First-principles data

Crystal; Space group; System; Theory; Remark; Result
orthorhombic PdCrO4; Cmmm; up-up-down spin configuration; r2SCAN; -; "density of states N(E) averaged over approximately E_F ± 0.4 eV 0.288 states/eV per atom; spin polarization around the Fermi energy 36.75 %; largest local magnetic moment (spin contribution) 1.995 μ_B"
orthorhombic TiRu4Al3; Cmmm; -; PBEsol; doubtful: it relaxed to a cell whose proportions differ from the given one's by over 8%; "density of states N(E) averaged over approximately E_F ± 0.4 eV 0.741 states/eV per atom; E − E(I4/mmm ordering) 2.666 meV/atom"